First-principles data

1. YMg4Ir (Pmma), iridium-193 Mössbauer spectra: r2SCAN isomer shift at Ir nuclei with respect to a metallic Ir absorber 1.44 mm/s